Calculated properties

crystal  case  theory  remark  relative energy at s = 2.07 Å [meV per 5-atom cell]  relative energy at s = 2.39 Å [meV per 5-atom cell]  relative energy at s = 2.63 Å [meV per 5-atom cell]
single quintuple layer of In2Se2Te in the α-In2Se3 type with Se-In-Te-In-Se atomic sheets from the bottom  uniform polarization reversal, lattice kept fixed, initial structure has the fourfold metal at the bottom and the sixfold at the top, s = all-atom arc length along the path  r2SCAN+rVV10  not checked against measurements  -27.8  -46.2  -52.3